bare Si(100) slab with p(2×2) dimer buckling, surface Si atom (bonded to 3 Si, and to Si of the adsorbate; 0.4 Å below the adsorbate-free surface's top heavy atom; one of 2 alike) beside intact adsorbed SiCl2, θ = 0.85 nm⁻² by PBEsol ΔSCF on r²SCAN+rVV10 geometries (remark: its lab check passed, but had no case like this; at best metastable, as a reacted form is lower) -> Si 2p3/2 core-level binding energy (CLBE, from the surface's pre-adsorption vacuum level, aligned to one measured peak) 104.15 eV, Si 2p3/2 relative binding energy (substrate line set to zero) -0.19 eV
(101) surface of α-cristobalite SiO₂ with Si-CH₃ groups at a coverage of 4.9 nm⁻², surface Si atom (bonded to 3 O, and to F of the adsorbate; 2.3 Å below the adsorbate-free surface's top heavy atom) beside reacted ClF3 (split into ClF (with no bond to the surface), CH3F (with CH3 from the slab, with no bond to the surface) and F (on Si)), θ = 0.61 nm⁻² by PBEsol ΔSCF on r²SCAN+rVV10 geometries (remark: its lab check passed, but had no case like this; other products may be lower) -> Si 2p3/2 core-level binding energy (CLBE, from the surface's pre-adsorption vacuum level, aligned to one measured peak) 107.97 eV, Si 2p3/2 relative binding energy (substrate line set to zero) 0.76 eV